{"compound": "TiBrClI₂", "space_group": "Cmmm", "system": "1 + 1 superlattice", "method": "MS-B86bl", "remark": "doubtful", "mean electron effective mass [m_e]": 0.61}
{"compound": "Ti₃Mn₃O", "space_group": "P3̄1m", "system": "2 + 2 superlattice", "method": "DFT-r2SCAN", "density of states within about 0.4 eV of the Fermi level [states/eV per atom]": 0.632, "spin polarisation near the Fermi level [%]": -13.13, "largest spin moment on one atom [μB]": 3.364}
{"compound": "Ge₄SeSTe₂", "space_group": "Pm", "system": "1 + 1 superlattice", "method": "B3LYP", "remark": "doubtful: the cells may differ in a second way, such as a distortion that only some of them made, so their differences needn't come from the stated change", "computed band gap [eV]": 0.89}
{"compound": "Ti₄Zn₂ON", "space_group": "C2/m", "system": "2 + 2 superlattice", "method": "SevenNet-0 (machine-learned potential)", "shear modulus (Hill average) [GPa]": 59.62, "Young's modulus (Hill average) [GPa]": 157.6, "Poisson's ratio (Hill average)": 0.322, "longitudinal speed of sound in a polycrystal [km/s]": 6.284, "transverse speed of sound in a polycrystal [km/s]": 3.220, "elastic Debye temperature [K]": 460.1}